Task: estimate the DFT-r2SCAN result for cubic BaHg [No. 221].
Answer: density of states within about 0.2 eV of the Fermi level 0.664 states/eV per atom and mean Fermi velocity 7.118 10⁵ m/s

Task: estimate the DFT (LDA) result for rhombohedral CoNi(11-20) surface [No. 166] (7.3 Å film).
Answer: density of states within about 0.2 eV of the Fermi level 1.390 states/eV per atom and largest spin moment on one atom 1.838 μB

Task: estimate the DFT-PBE result for a (111) film of LiZn (about 14 Å thick).
Answer: density of states within about 0.2 eV of the Fermi level 0.339 states/eV per atom

Task: estimate the DFT-PBEsol result for the (10-10) surface of NiFe [R-3m] (5.0 Å film) (remark: doubtful).
Answer: density of states within about 0.2 eV of the Fermi level 1.070 states/eV per atom